[LDA] CdCl₂ on HfSe₂, parallel, at the midpoint between AbC AbC and AbC BcA stacking, anion positions in capital letters, lowest plane first, strained to remove the lattice mismatch (remark: not checked against measurements): stacking energy relative to AbC AbC = 17.87 meV per unit cell, vertical separation between the closest atomic planes of neighboring layers = 3.068 Å, potential step ΔV (upper minus lower vacuum) = 70.0 mV
[LDA] bilayer of ZrSSe (Se-Zr-S from the bottom) on ZrSSe (S-Zr-Se from the bottom) in AbC CaB stacking, registry given bottom first, anions in caps (remark: not checked against measurements): stacking energy relative to AbC AbC = 97.58 meV per unit cell, vertical separation between the closest atomic planes of neighboring layers = 3.479 Å
[r2SCAN+rVV10] parallel bilayer of MgBr2 on ZrSe2 with its upper layer shifted 1/6 of the cell's long diagonal from AbC CaB stacking, stacking written bottom to top (capitals = anions), both layers on one strained lattice, AbC AbC at 1/3 (remark: not checked against measurements): stacking energy relative to AbC AbC = 40.39 meV per unit cell, vertical separation between the closest atomic planes of neighboring layers = 3.580 Å, potential step ΔV (upper minus lower vacuum) = 109.8 mV
[r2SCAN+rVV10] SnSSe monolayer (S-Sn-Se from the bottom) on SnS₂, the upper layer displaced by 5/12 of the long diagonal of the cell relative to AbC CaB stacking, stacking written bottom to top (capitals = anions), both layers on one strained lattice, AbC AbC at 1/3 (remark: not checked against measurements): stacking energy relative to AbC AbC = 10.99 meV per unit cell, vertical separation between the closest atomic planes of neighboring layers = 3.105 Å, potential step ΔV (upper minus lower vacuum) = 302.4 mV
[r2SCAN+rVV10] bilayer of BiTeI (I-Bi-Te from the bottom) on BiTeI (Te-Bi-I from the bottom) with its upper layer shifted 5/12 of the cell's long diagonal from AbC CaB stacking, upper-case anion and lower-case cation sites, lettered from below, AbC AbC located at 1/3 (remark: not checked against measurements): stacking energy relative to AbC AbC = 10.01 meV per unit cell, vertical separation between the closest atomic planes of neighboring layers = 3.432 Å
[HSE06-D3(BJ) on r2SCAN+rVV10 geometries] a bilayer of HfSSe (S-Hf-Se from the bottom) in AbC CaB stacking, sites lettered from the bottom, anions in capitals (remark: not checked against measurements; sensitive to the layer spacing, which this method didn't relax): stacking energy relative to AbC AbC = 122.94 meV per unit cell
[r2SCAN+rVV10] bilayer of BiTeCl (Te-Bi-Cl from the bottom) with its upper layer shifted 7/12 of the cell's long diagonal from AbC CaB stacking, upper-case anion and lower-case cation sites, lettered from below, AbC AbC located at 1/3 (remark: not checked against measurements): stacking energy relative to AbC AbC = 12.25 meV per unit cell, vertical separation between the closest atomic planes of neighboring layers = 3.168 Å, potential step ΔV (upper minus lower vacuum) = -1895.0 mV
[r2SCAN+rVV10] ZrSSe monolayer (Se-Zr-S from the bottom) on SnS₂, the upper layer displaced by 1/6 of the long diagonal of the cell relative to AbC CaB stacking, stacking written bottom to top (capitals = anions), both layers on one strained lattice, AbC AbC at 1/3 (remark: not checked against measurements): stacking energy relative to AbC AbC = 52.39 meV per unit cell, vertical separation between the closest atomic planes of neighboring layers = 3.453 Å, potential step ΔV (upper minus lower vacuum) = -19.8 mV